Simulation summary

optB88-vdW//r2SCAN+rVV10 run on a-HfO2 slab with 6.7 surface OH per nm², reaction O-H* + Hf(NMe2)4 → O-Hf(NMe2)3* + HNMe2 (Hf(NMe2)4 = tetrakis(dimethylamido)hafnium) at a full inhibitor layer of benzoic acid (bound by PhCOOH + OH* → C7H5O2* + H2O; 5.0 per nm²), less one molecule per cell,, 1.19 nm² surface unit cell (remark: not checked against measurements; a surface atom is drawn up, over an unknown barrier; includes a rearrangement of the surface; one patch of a glass that a learned potential made; other bonds change too; the inhibitors move aside, over an unknown barrier) finished: reaction energy from the separated reactants to the separated products = 0.40 eV